Computed values

r2SCAN ΔSCF on r2SCAN+rVV10 geometries predicts that a surface Pd atom (bonded to 9 Pd, and to C and Ru of the adsorbate; 0.1 Å above the adsorbate-free surface's top heavy atom) beside intact adsorbed Ru(EtCp)2 on Pd(111) (clean surface) (adsorbed at a surface density of 0.95 × 10¹⁴ per cm²) (remark: its lab check passed, but had no case like this; partly dissociated, with a bond stretched by over 18%) has a core-level Pd 3d5/2 binding energy (from the Fermi level, calibrated to one measured line) of 335.20 eV, a core-level Pd 3d5/2 binding-energy shift (relative to the substrate's own line) of 0.12 eV, an initial-state part of the Pd 3d5/2 shift (relative to the substrate's own line) of -0.10 eV and a final-state (screening) part of the Pd 3d5/2 shift (relative to the substrate's own line) of 0.22 eV.